First-principles data

Task: estimate the BEEF-vdW result for the V_Ni (q = 0) defect (site 5 of 5) in tetragonal MnNi14As (P4/mmm) (32-atom host supercell).
Answer: density of states within about 0.4 eV of the Fermi level 1.310 states/eV per atom, spin polarisation near the Fermi level -45.46 %, net spin moment of the cell 19.8 μB and largest spin moment on one atom 3.427 μB

Task: estimate the r²SCAN+rVV10 result for the V_Sn (q = 0) defect in hexagonal PtCuZn3Sn2 (P63/mmc) (42-atom host supercell).
Answer: density of states within about 0.4 eV of the Fermi level 0.250 states/eV per atom

Q: What does HISS give for the In_Rb (q = 0) defect in tetragonal RbIn4 (I4/mmm) (25-atom host supercell)?
A: The density of states within about 0.4 eV of the Fermi level is 0.300 states/eV per atom.

Task: estimate the DFT-r2SCAN result for a neutral Ti-on-Cu antisite in Ti2WCu (P4/mmm) (32-atom cell).
Answer: density of states within about 0.4 eV of the Fermi level 0.965 states/eV per atom

Q: What does HISS give for tetragonal SrCa3Ag8Al8 (I4mm)?
A: The density of states within about 0.4 eV of the Fermi level is 0.409 states/eV per atom and the energy of mixing from SrAg2Al2 and CaAg2Al2 in the P4/nmm structure is 0.244 meV/atom.

Task: estimate the rMS-RPBEl result for Sb substituting for Sn in AuSnBi (P3m1) (1 in 9).
Answer: density of states within about 0.4 eV of the Fermi level 0.500 states/eV per atom

Q: What does DFT-r2SCAN give for the Fe_Nb defect in cubic Nb3In (Pm-3n) (1 out of 24)?
A: The density of states within about 0.4 eV of the Fermi level is 1.095 states/eV per atom, the spin polarisation near the Fermi level is -4.92 % and the largest spin moment on one atom is 2.934 μB.

Q: What does r²SCAN+SOC give for the Bi_Sn defect (5-fold site) in orthorhombic SrRh2Sn2 (Cmme) (1 out of 12)?
A: The density of states within about 0.4 eV of the Fermi level is 0.574 states/eV per atom.

Q: What does r²SCAN+D3(BJ)-ATM give for the V_Se (q = 0) defect (site 3 of 3) in monoclinic La4CSe3 (P2/c) (32-atom host supercell)?
A: The density of states within about 0.4 eV of the Fermi level is 0.453 states/eV per atom.

Task: estimate the DFT-PBEsol result for the V_O (q = 0) defect (site 1 of 2) in monoclinic Zr8CO3 (C2/m) (36-atom host supercell).
Answer: density of states within about 0.4 eV of the Fermi level 0.701 states/eV per atom

Q: What does DFT-PBEsol give for monoclinic WTa6 (C2/m)?
A: The density of states within about 0.4 eV of the Fermi level is 1.153 states/eV per atom.

Task: estimate the DFT-r2SCAN result for Lu2ScHfN4 (Cmmm).
Answer: density of states within about 0.4 eV of the Fermi level 0.150 states/eV per atom and energy of mixing from Sc3HfN4 and Lu3HfN4 in the Cmmm structure 29.21 meV/atom

Q: What does DFT-PBEsol give for Au substituting for Co (next to 10 Co and 2 Cu) in Co6Cu (C2/m) (1 in 30)?
A: The density of states within about 0.4 eV of the Fermi level is 1.035 states/eV per atom, the spin polarisation near the Fermi level is -63.88 %, the net spin moment of the cell is 46.79 μB and the largest spin moment on one atom is 1.671 μB.

Q: What does WC give for cubic Zn4CuNiSe8 (F-43m)?
A: The density of states within about 0.4 eV of the Fermi level is 0.772 states/eV per atom.

Task: estimate the DFT-r2SCAN result for the Pt_Mg (q = 0) defect in tetragonal MgPt5Sn (P4/mmm) (28-atom host supercell).
Answer: density of states within about 0.4 eV of the Fermi level 0.667 states/eV per atom

Q: What does HSE12s give for rhombohedral Mg4IrRh3 (R-3m)?
A: The density of states within about 0.4 eV of the Fermi level is 0.359 states/eV per atom.

Q: What does r²SCAN+rVV10 give for the Ni_Pd defect (site 3 of 3) in trigonal HfPd3Te7Se (P3m1) (1 out of 9)?
A: The density of states within about 0.4 eV of the Fermi level is 0.412 states/eV per atom.

Task: estimate the DFT-HSE06 result for the V_Zn (q = 0) defect (site 2 of 3) in tetragonal Zr4NbZn5 (P4/mmm) (40-atom host supercell).
Answer: density of states within about 0.4 eV of the Fermi level 0.383 states/eV per atom

Q: What does DFT-r2SCAN give for the V_B (q = 0) defect (9-fold site) in orthorhombic Mn5B3 (Fmmm) (32-atom host supercell)?
A: The density of states within about 0.4 eV of the Fermi level is 0.495 states/eV per atom, the spin polarisation near the Fermi level is 19.07 %, the net spin moment of the cell is 36.09 μB and the largest spin moment on one atom is 2.521 μB.

Task: estimate the AM05 result for the Mo_Fe defect in cubic FeIr3 (Pm-3m) (doped with 25% molybdenum).
Answer: density of states within about 0.4 eV of the Fermi level 1.018 states/eV per atom, spin polarisation near the Fermi level 9.75 %, net spin moment of the cell 9.698 μB and largest spin moment on one atom 2.693 μB

Task: estimate the DFT-PBEsol result for a neutral Hf vacancy in HfMoN (P3m1) (27-atom cell).
Answer: density of states within about 0.4 eV of the Fermi level 0.483 states/eV per atom

Q: What does r²SCAN+SOC give for a neutral Sn-on-In antisite (site 1 of 4) in In9Sn2Bi (P4/mmm) (24-atom cell)?
A: The density of states within about 0.4 eV of the Fermi level is 0.490 states/eV per atom.

Q: What does DFT-PBEsol give for orthorhombic Hf2Zr2Al3 (Cmmm)?
A: The density of states within about 0.4 eV of the Fermi level is 0.568 states/eV per atom.

Q: What does MS-PBEl give for hexagonal PdAu6Sn (P-6m2)?
A: The density of states within about 0.4 eV of the Fermi level is 0.333 states/eV per atom.

Q: What does DFT-HSE06 give for tetragonal La2Pd4As3Te (P-4m2)?
A: The density of states within about 0.4 eV of the Fermi level is 0.378 states/eV per atom.

Q: What does DFT (LDA) give for substitutional vanadium on the Te site (site 2 of 2) in weberite-type Ag2Te2O7 (1 out of 8)?
A: The density of states within about 0.4 eV of the Fermi level is 0.348 states/eV per atom.

Task: estimate the DFT-HSE06 result for Mo3VS3Te5 (P1).
Answer: density of states within about 0.4 eV of the Fermi level 0.225 states/eV per atom

Q: What does DFT-r2SCAN give for monoclinic Y2Ti2Ga2B (C2/m)?
A: The density of states within about 0.4 eV of the Fermi level is 0.803 states/eV per atom, the shear modulus (Hill average) is 46.00 GPa, the Young's modulus (Hill average) is 117.1 GPa, the Poisson's ratio (Hill average) is 0.273, the longitudinal speed of sound in a polycrystal is 5.417 km/s and the transverse speed of sound in a polycrystal is 3.029 km/s.

Task: estimate the HISS result for TaNbC2 (R3m).
Answer: density of states within about 0.4 eV of the Fermi level 0.256 states/eV per atom

Q: What does DFT (LDA) give for the Cd_Al defect (8-fold site) in tetragonal MnFe4Al3 (P4/mmm) (1 out of 12)?
A: The density of states within about 0.4 eV of the Fermi level is 1.183 states/eV per atom, the spin polarisation near the Fermi level is -13.43 %, the net spin moment of the cell is 19.69 μB and the largest spin moment on one atom is 1.486 μB.

Q: What does DFT (LDA) give for the As_Ti defect in hexagonal TiB2 (1 out of 8)?
A: The density of states within about 0.4 eV of the Fermi level is 0.165 states/eV per atom.

Q: What does AM05 give for triclinic SnSi6C2Ge5 (P1)?
A: The density of states within about 0.4 eV of the Fermi level is 0.103 states/eV per atom.